Simulation summary

When tetragonal Zr6C2N (space group No. 136) is calculated with r2SCAN meta-GGA, the superconducting gap variation across the Fermi surface (r2SCAN, SOC-corrected where applicable) is 93 %, the clean-limit λL (r2SCAN, SOC-corrected where applicable) is 66 nm, the clean-limit coherence length (r2SCAN, with any SOC correction) is 338 nm, the product λ⟨ω²⟩ of EPC constant and mean square phonon frequency in r2SCAN, with any SOC correction is 481 meV² and the logarithmic moment ω_log of the Eliashberg spectral function at the r2SCAN level, after any spin-orbit correction is 24.6 meV.
When tetragonal Sc4AsS3 (space group No. 139) is calculated with r2SCAN meta-GGA, the superconducting gap variation across the Fermi surface (r2SCAN, SOC-corrected where applicable) is 77 %, the clean-limit λL (r2SCAN, SOC-corrected where applicable) is 45 nm, the clean-limit coherence length (r2SCAN, with any SOC correction) is 372 nm, the λ × mean-squared phonon energy is 256 meV² and the logarithmic moment ω_log of the Eliashberg spectral function at the r2SCAN level, after any spin-orbit correction is 19.9 meV.
We ran r2SCAN meta-GGA on Tc2Si (space group I4/mmm) and found that its superconducting gap variation across the Fermi surface (r2SCAN, SOC-corrected where applicable) is 60 %, its clean-limit λL (r2SCAN, SOC-corrected where applicable) is 38 nm, its clean-limit coherence length (r2SCAN, with any SOC correction) is 633 nm, its product λ⟨ω²⟩ of EPC constant and mean square phonon frequency in r2SCAN, with any SOC correction is 353 meV² and its electron-phonon-coupling-weighted log-average phonon energy is 25.5 meV.
We ran r2SCAN meta-GGA on La2Ni2Ag (space group Cmmm) and found that its superconducting gap variation across the Fermi surface (r2SCAN, SOC-corrected where applicable) is 48 %, its clean-limit λL (r2SCAN, SOC-corrected where applicable) is 62 nm, its clean-limit coherence length (r2SCAN, with any SOC correction) is 233 nm, its product λ⟨ω²⟩ of EPC constant and mean square phonon frequency in r2SCAN, with any SOC correction is 71 meV² and its electron-phonon-coupling-weighted log-average phonon energy is 9.2 meV.